Calculated properties

With DFT-r2SCAN, we obtain for NbZr2C (space group Cmcm) (+2% biaxial strain in the (010) plane) a mean atomic volume of 17.2 Å³ per atom.